| crystal | space group | method | distance to the next valence band [eV] |
|---|---|---|---|
| monoclinic Cs₃U₂O₆(PO₄) | C2/c | r²SCAN | 0.00 |
| SrMo2O4(AsO4)2 | P21/c | r²SCAN | 0.00 |
| orthorhombic Cs₂LiGaAs₂ | Ibam | r2SCAN+rVV10 | 0.08 |
| cubic Ag₃Ge₅P₆ | I4̄3m | r²SCAN | 0.53 |
| Pb(SH)Br | C2/m | r2SCAN+rVV10 | 0.16 |
| Cs2Mg2BiSb | P4mm | r2SCAN+rVV10 | 0.00 |
| cubic Hg₃(AsO₄)Br | P2₁3 | r²SCAN | 0.00 |
| trigonal CsBiCr₂O₈ | P3̄ | r²SCAN | 0.63 |
| monoclinic NaAg₂YF₆ | C2/m | r²SCAN | 0.00 |
| tetragonal NaNdO₂ | I4₁/amd | r²SCAN | 0.00 |
| triclinic C₁₈H₁₂BrNO₃ | P1 | r2SCAN+rVV10 | 0.13 |
| monoclinic CsAgHfS₃ | P2₁/m | r2SCAN+rVV10 | 0.36 |